{"formula": "reaction MoO2(CH3)F* + H* → MoO2F* + CH4* on the Mo(110) surface", "xc": "rev-vdW-DF2", "remark": "the saddle is only one stage's, and another may be higher; DFT didn't follow the whole path", "molybdenum-carbon distance in the activated complex (bond being broken) [Å]": 2.24, "TS C···H distance (bond formation) [Å]": 1.52, "imaginary frequency of the transition state (magnitude, rigid slab) [cm^-1]": 874, "total net Bader charge of the adsorbed species in the TS geometry [e]": -1.90, "E_ZPE(TS) − E_ZPE(IS) [eV]": 0.01}